[DFT-LDA] Be3Li2KP3 [No. 194], compare: mixture: volume in LDA = 14.99 Å³ per atom, formation energy in LDA = -0.541 eV per atom
[r2SCAN meta-GGA] LaEuScZrO6 [P21] (remark: the magnetic order is undecided): net moment = 0.70 μB/atom